| Crystal | Symmetry | System | Method | Remark | Calculated band gap [eV] | observed |
|---|---|---|---|---|---|---|
| alpha-MnS | Fm-3m | - | HSE06 hybrid DFT | doubtful | 1.02 | - |
| W2MoSiC4 | P3m1, no. 156 | - | PBEsol+DMFT | - | 0.00 | - |
| Sc2CuSe(010) surface | Cmcm, no. 63 | 10.5 Å thick | r2SCAN meta-GGA | - | 0.00 | - |
| LaYCu2Si2 | - | (11-20) film, ~8 Å thick, indexed on the ordered crystal's axes, outermost Cu replaced by Ni | DFT (PBEsol) | - | 0.00 | - |
| In2ZrSe3 | P2_1/m, no. 11 | - | HSE06 hybrid DFT | - | 0.30 | - |
| Sr2AuSb(110) surface | Fm-3m, no. 225 | 11.0 Å thick | HISS+SOC | - | 0.71 | - |
| LaNi2SbC | Cmcm, no. 63 | - | HSE06 hybrid DFT | - | 0.00 | - |
| Cu2Te | Cmcm, no. 63 | sheet, 1L | HSE06+D3(BJ) | - | 0.00 | bulk Cu2Te (phase not stated): optical gap 1.08 eV |